DFT results

When strontium lead selenide (Sr3PbSe4) (Pm-3m) is calculated with GGA-PBEsol, the hole effective mass mh* harmonically averaged over directions is 0.147 m_e, the G_Hill is 27.54 GPa, the polycrystalline Young's modulus (Hill) is 69.08 GPa, the max. Γ phonon freq. (computed cell) is 151.6 1/cm, the ν_VRH is 0.254 and the longitudinal wave speed cL in a polycrystal is 3.885 km s⁻¹.

When Cd2HgS2Se (I-4m2) is calculated with GLLB-SC, the hole effective mass mh* harmonically averaged over directions is 0.233 m_e.

We ran DFT-LDA on berndtite (tin disulfide) (P-3m1) ((0001) plane strained biaxially by +1%) and found that its hole effective mass mh* harmonically averaged over directions is 0.505 m_e.

We ran r²SCAN on elpasolite cesium silver antimony chloride (under an applied pressure of 4 GPa) and found that its hole effective mass mh* harmonically averaged over directions is 0.338 m_e.

We ran r²SCAN on magnesium mercury sulfide (MgHgS2) (P-4m2) ((001) plane strained biaxially by +2%) and found that its hole effective mass mh* harmonically averaged over directions is 0.417 m_e, its strain energy per atom is 2.710 meV atom⁻¹ and its mean in-plane stress σ∥ (positive = tensile) is 0.902 GPa.

When indium aluminum nitride (InAlN2) (R-3m) is calculated with LDA (VWN) (remark: doubtful), the hole effective mass mh* harmonically averaged over directions is 0.701 m_e.

When HgGa2Se4 (mercury gallium selenide) (I-4) (with the lattice vectors of HgGa2S4) is calculated with GGA-PBEsol, the hole effective mass mh* harmonically averaged over directions is 0.181 m_e.

We ran GGA-PBEsol on rocksalt strontium sulfide (Fm-3m) (+1.2% uniaxial strain parallel to [111]) and found that its hole effective mass mh* harmonically averaged over directions is 0.496 m_e, its strain energy per atom is 0.765 meV atom⁻¹ and its stress along the uniaxial loading direction (positive for tension) is 0.823 GPa.

When NaInO2 (R-3m) (-2.25% uniaxial strain along [0001], other dimensions held) is calculated with GGA-PBEsol (remark: doubtful), the hole effective mass mh* harmonically averaged over directions is 1.403 m_e.

We ran GGA-PBEsol on indium aluminum oxide (InAlO3) (R3m) ((0001) plane strained biaxially by +1.2%) (remark: doubtful) and found that its hole effective mass mh* harmonically averaged over directions is 1.629 m_e.

When cadmium lead selenide (CdPbSe2) (P-4m2) is calculated with GGA-PBEsol, the hole effective mass mh* harmonically averaged over directions is 0.639 m_e.

We ran PBE+D4 on MgO (magnesium oxide) ([001], [110] shear strain component = +3%) and found that its hole effective mass mh* harmonically averaged over directions is 0.879 m_e, its strain energy per atom is 3.864 meV atom⁻¹ and its shear component of the stress tensor is 4.413 GPa.

When indium gallium nitride (In2GaN3) (P-3m1) is calculated with DFT-LDA (remark: doubtful: the gap is so narrow that the bands may be inverted), the hole effective mass mh* harmonically averaged over directions is 0.602 m_e.

We ran GGA-PBEsol on Zn2HgSSe2 (I-4m2) and found that its hole effective mass mh* harmonically averaged over directions is 0.118 m_e, its G_Hill is 23.44 GPa, its polycrystalline Young's modulus (Hill) is 62.66 GPa, its elastic constant C11 is 101.6 GPa and its elastic constant C12 is 34.64 GPa.

We ran mBJ on NaNCO (R3m) and found that its hole effective mass mh* harmonically averaged over directions is 3.056 m_e.

We ran PBE+D3 on wurtzite boron phosphide (under an applied pressure of 4 GPa) and found that its hole effective mass mh* harmonically averaged over directions is 0.372 m_e.

We ran GGA-PBEsol on Nb4Fe4SbAs3 (P-43m) and found that its hole effective mass mh* harmonically averaged over directions is 0.942 m_e, its G_Hill is 98.14 GPa, its polycrystalline Young's modulus (Hill) is 253.2 GPa, its max. Γ phonon freq. (computed cell) is 361.6 1/cm, its ΔE_mix vs. F-43m NbFeSb and F-43m NbFeAs is 27.07 meV atom⁻¹ and its ν_VRH is 0.290.

We ran r²SCAN on KAg3Br4 (Pm-3m) and found that its hole effective mass mh* harmonically averaged over directions is 0.657 m_e.

When SnGeO4 (Cmmm) is calculated with GGA-PBE, the hole effective mass mh* harmonically averaged over directions is 1.447 m_e.

When ZnTe (F-43m) is calculated with GGA-PBEsol, the hole effective mass mh* harmonically averaged over directions is 0.184 m_e, the G_Hill is 24.15 GPa, the polycrystalline Young's modulus (Hill) is 62.75 GPa, the elastic constant C11 is 72.94 GPa and the elastic constant C12 is 41.61 GPa. Experimentally, ZnTe (F-43m) has a hole mass of 0.65 m_e (zincblende), a shear modulus of 23.5 GPa, a Young's modulus of 64 GPa (zincblende, isotropic polycrystal average), a C11 of 71.3 GPa (300 K) and a C12 of 40.7 GPa (300 K).

We ran r²SCAN on cristobalite-type boron arsenate (under an applied pressure of 9 GPa) (remark: doubtful) and found that its hole effective mass mh* harmonically averaged over directions is 2.802 m_e.

When sodium thallium oxide (NaTlO2) (R-3m) (under an applied pressure of 4.5 GPa) is calculated with DFT-LDA, the hole effective mass mh* harmonically averaged over directions is 1.043 m_e.

When 2H-copper indium oxide (P63/mmc) is calculated with GGA-PBE (remark: doubtful: the gap is so narrow that the bands may be inverted), the hole effective mass mh* harmonically averaged over directions is 2.814 m_e.

When wurtzite cadmium sulphide (under an applied pressure of 3 GPa) is calculated with DFT-LDA, the hole effective mass mh* harmonically averaged over directions is 0.305 m_e. In experiments on CdS (P63mc) at ambient pressure, the hole mass is 0.8 m_e (density-of-states).